First-principles data

formula	space group	case	theory	remark	surface energy [J/m2]	measured
2H-gold(112̄0) surface	-	4.3 Å thick film	LDA	doubtful: it includes the strain energy of another functional's geometry	1.73	Au (fcc, Fm-3m): mean surface energy 1.4 J/m² (solid surface tension)
Pd₈Zn₃P₂(010) surface	Cmmm	12.7 Å thick film	BEEF-vdW	doubtful: it includes the strain energy of another functional's geometry	1.24	-
InGa₂Al₂N₅(110) surface	I4mm	4.3 Å thick film	r²SCAN+SOC	doubtful: it includes the strain energy of another functional's geometry	1.00	-
ZrAuCu	P-6m2	(11-20) surface, 6.7 Å film	GGA-PBEsol	-	2.07	-
Ta₃Si(110) surface	I4̄	14.4 Å thick film	LDA	doubtful: it includes the strain energy of another functional's geometry	2.63	-
Zr₂PtSi₂(100) surface	P4/mbm	9.5 Å thick film	HSE	doubtful: it includes the strain energy of another functional's geometry	2.07	-
Zr₆SiSb₂(101̄0) surface	P6̄2m	19.5 Å thick film	vdW-DF2	doubtful: it includes the strain energy of another functional's geometry	1.19	-
Fr₂PtH₂(100) surface	I4/mmm	6.6 Å thick film	MS-PBEl	doubtful: it includes the strain energy of another functional's geometry	0.47	-
Ti₆MoCo₅(001) surface	Immm	18.8 Å thick film	BEEF-vdW	doubtful: it includes the strain energy of another functional's geometry	2.04	-
TiNbMoCo(010) surface	Imm2	4.3 Å thick film	AM05	doubtful: it includes the strain energy of another functional's geometry	2.32	-
hexagonal gadolinium oxysulfide(112̄0) surface	-	7.6 Å thick film	GAM	doubtful: it includes the strain energy of another functional's geometry	0.98	-
FrAgS(100) surface	Cmcm	10.7 Å thick film	PET-MAD-S 1.6 (machine-learned potential)	-	0.19	-